DFT results

Cu3In3Se8Si (110) surface in #81, Cu2In2Se4-terminated, with 2 Se beneath, from the bulk band edges by DFT-HSE06 -> electron affinity χ 4.58 eV
CuGaGeTe4 (001) surface in #82, Ga-terminated, with 2 Te beneath, from the bulk band edges by r2SCAN+rVV10 -> electron affinity χ 4.48 eV
CaO12Pt2Sr7 (02-21) surface in #155, terminated by O (out of Sr2O2), with O and Sr beneath, from the bulk band edges by DFT-r2SCAN -> electron affinity χ 1.71 eV
Se2Y (001) surface in #14, Se2Y-terminated, with Se2Y beneath, from the bulk band edges by DFT-r2SCAN -> electron affinity χ 4.38 eV